{"compound": "UAlGe2", "space_group": "P4/mmm", "method": "r²SCAN", "G [GPa]": 62, "Young's modulus [GPa]": 152}
{"compound": "tetragonal Y2MgNi2 (310) surface", "space_group": "P4/mbm, #127", "system": "no spin", "method": "r²SCAN", "WF [eV]": 3.39}
{"compound": "orthorhombic CsLuZnS3", "space_group": "Cmcm, #63", "method": "r²SCAN", "formation energy per atom [eV atom⁻¹]": -1.75}
{"compound": "monoclinic Sr2AuP", "space_group": "P2_1/m, #11", "method": "r²SCAN+rVV10", "volume per atom [Å³/atom]": 27.5}
{"compound": "tetragonal ordered MgTe0.8S0.2 (100) surface", "space_group": "I-4m2, #119", "method": "r²SCAN+rVV10", "surface energy γ [J/m2]": 0.49}
{"compound": "triclinic Lu24Cu23BO72", "space_group": "P-1, #2", "method": "r²SCAN+U", "ρ [g/cm³]": 8.68, "energy relative to competing phases [meV/atom]": 91}
{"compound": "tetragonal CaSc4Au5 (001) surface", "space_group": "P4/mmm, #123", "method": "r²SCAN", "WF [eV]": 2.46}
{"compound": "pyrochlore Lu2V2O7", "space_group": "Fd-3m", "system": "(111) surface", "method": "r²SCAN+U+rVV10", "remark": "may be polar", "surface energy γ [J/m2]": 1.27}